amorphous Ga-Zn mixed oxide with a molar Ga-to-Zn ratio of 1:2, H atom (of a hydroxyl; nearest O at 0.970 and 2.21 Å; its O has Ga at 1.96 Å (which has 6 O), Zn at 2.07 Å (4 O)) at interstitial H (charge -1; as a hydroxyl; nearest metals Ga at 2.4 Å, Ga at 2.6 Å, Zn at 2.6 Å, Zn at 2.8 Å and Zn at 3.0 Å) / r²SCAN (remark: such values missed their lab check, which had only other elements; a learned potential made the glass; metals trap two of the electrons, and in HSE06 such forms are almost never as stable as charge +1) / ²H quadrupolar coupling constant (C_Q) 0.285 MHz / EFG asymmetry parameter η 0.02
amorphous phase of In-Ga-Zn-O with 1:4:1 cation stoichiometry, H atom (of a hydroxyl; nearest O at 0.980 and 1.98 Å; its O has Ga at 1.91 Å (which has 5 O), Ga at 1.95 Å (5 O)) at interstitial H (charge -1; as a hydroxyl; nearest metals Ga at 2.4 Å, Ga at 2.6 Å, Zn at 2.7 Å, Ga at 2.8 Å and In at 3.0 Å) / r²SCAN (remark: such values missed their lab check, which had only other elements; a learned potential made the glass; it may ionize in a larger cell; metals trap two of the electrons, and in HSE06 such forms are almost never as stable as charge +1) / ²H quadrupolar coupling constant (C_Q) 0.250 MHz / EFG asymmetry parameter η 0.07
amorphous In-Ga mixed oxide with a molar In-to-Ga ratio of 3:1, H atom (of a hydroxyl; nearest O at 0.981 and 1.97 Å; its O has In at 2.29 Å (which has 6 O), In at 2.40 Å (6 O), In at 2.44 Å (6 O)) at interstitial H (charge +1; as a hydroxyl; nearest metals In at 2.5 Å, In at 2.7 Å, In at 2.9 Å, In at 3.2 Å and In at 3.3 Å) / LAK on r²SCAN geometries (remark: such values missed their lab check, which had only other elements; a learned potential made the glass) / ²H quadrupolar coupling constant (C_Q) 0.250 MHz / EFG asymmetry parameter η 0.07
amorphous phase of In-Ga-Zn-O with 2:3:1 cation stoichiometry, H atom (of a hydroxyl; nearest O at 0.997 and 1.75 Å; its O has Ga at 1.91 Å (which has 4 O), In at 2.29 Å (6 O), In at 2.52 Å (4 O)) at interstitial H (charge -1; as a hydroxyl; nearest metals Ga at 2.3 Å, Ga at 2.3 Å, Ga at 2.7 Å, In at 2.8 Å and In at 2.9 Å) / r²SCAN (remark: such values missed their lab check, which had only other elements; a learned potential made the glass; metals trap two of the electrons, and in HSE06 such forms are almost never as stable as charge +1) / ²H quadrupolar coupling constant (C_Q) 0.201 MHz / EFG asymmetry parameter η 0.10